{"compound": "(001)-oriented IrIn2O6 surface", "space_group": "Pnnm, orthorhombic", "system": "13.1 Å slab", "method": "r2SCAN meta-GGA", "work function [eV]": 5.0}
{"compound": "(101)-oriented Ti5Rh4Pt surface", "space_group": "P4/mmm, tetragonal", "system": "11.4 Å slab", "method": "r2SCAN meta-GGA", "work function [eV]": 4.0}
{"compound": "(10-10)-oriented diindium sulfide surface", "space_group": "P31m, trigonal", "system": "22.8 Å slab", "method": "r2SCAN meta-GGA", "remark": "doubtful", "work function [eV]": 3.6}
{"compound": "Y3Sb2Te", "system": "film with its surfaces parallel to the (10-10) planes, ~11 Å thick ({211} of the parent cubic lattice)", "method": "vdW-DF-cx", "work function [eV]": 3.3}
{"compound": "W2ReS4Se2", "space_group": "Cm, monoclinic", "system": "2D sheet, number of layers: 1", "method": "rVV10", "remark": "doubtful", "work function [eV]": 4.3}
{"compound": "(001)-oriented LaYBi surface", "space_group": "I4/mmm, tetragonal", "system": "8.9 Å slab", "method": "SOGGA", "work function [eV]": 2.7}
{"compound": "YbFe2Ge2", "space_group": "I4/mmm", "system": "(100) surface, 5.8 Å film", "method": "HSE06 hybrid DFT", "remark": "doubtful", "work function [eV]": 3.8}
{"compound": "PrCd2", "system": "film with its surfaces parallel to the (10-10) planes, ca. 9 Å thick", "method": "MGGAC", "work function [eV]": 4.2}
{"compound": "CaNiPN", "space_group": "P4/nmm", "system": "(100) surface, 9.0 Å film", "method": "r2SCAN+rVV10", "work function [eV]": 3.4}
{"compound": "ZrCl", "system": "neutral Zr vacancy in a sheet, 36-atom cell", "method": "r2SCAN+SOC", "remark": "doubtful", "work function [eV]": 4.6}
{"compound": "MgSc3In", "space_group": "Cmcm", "system": "(001) surface, 7.0 Å film", "method": "vdW-DF-cx", "work function [eV]": 3.0}
{"compound": "(001)-oriented NiAu surface", "space_group": "P4/nmm, tetragonal", "system": "13.9 Å slab", "method": "DFT-LDA", "work function [eV]": 5.4}